formula & space group & case & method & remark & hole mass (harmonic mean over directions) [m_e] \\
\hline
Sb2Te3 & R-3m & sheet, 1 layer & LDA & - & 0.207 \\
tetragonal ordered Ba$_3$Si$_{0.5}$Ge$_{0.5}$O$_5$ & I$\bar{4}$2m & - & PBEsol & doubtful & 1.125 \\
YGaO3 & R3c & - & WC & - & 2.423 \\
monoclinic ordered Sb$_2$S$_{0.5}$Se$_{1.5}$Te & Cm & atomically thin sheet, 2 layers & LDA & doubtful: the gap is so narrow that the bands may be inverted & 0.722 \\